We ran DFT (LDA) on substitutional Mo on the Ta site in IrTaSi [Pnma] (on 1 of 8 sublattice sites) and found that its density of states within about 0.4 eV of the Fermi level is 0.382 states/eV per atom.
We ran DFT-r2SCAN on substitutional Mg on the Al site in AlTa2C MAX phase (on 1 of 8 sublattice sites) and found that its density of states within about 0.4 eV of the Fermi level is 0.295 states/eV per atom.
When rutile WO2 [P42/mnm] is calculated with DFT-PBEsol, the density of states within about 0.4 eV of the Fermi level is 0.272 states/eV per atom.
We ran vdW-DF2 on Al2GaY [P4/mmm] and found that its density of states within about 0.4 eV of the Fermi level is 0.348 states/eV per atom.
We ran DFT-PBEsol on a neutral Sn monovacancy (next to 4 Au and 2 Cu) in Sn6InCuAu4 [P1] (cell size N_atoms = 24) and found that its density of states within about 0.4 eV of the Fermi level is 0.416 states/eV per atom.
When substitutional Ni on the Pd site (next to 2 Bi, 2 Mn and 8 Pd) in BiPd6Mn [P4/mmm] (on 1 of 24 sublattice sites) is calculated with r2SCAN+rVV10, the density of states within about 0.4 eV of the Fermi level is 0.565 states/eV per atom, the spin polarisation near the Fermi level is -10.82 %, the net spin moment of the cell is 20.63 μB and the largest spin moment on one atom is 4.332 μB.
We ran DFT-r2SCAN on the (0 1 0) surface of PtLu2 [Pnma] (4.6 Å thin film) and found that its density of states within about 0.4 eV of the Fermi level is 0.554 states/eV per atom.
We ran TM on Bi substituting for Ge (next to 1 Ge and 4 Rh) in Y2IrRh3Ge4 [C222] (1 in 12) and found that its density of states within about 0.4 eV of the Fermi level is 0.471 states/eV per atom.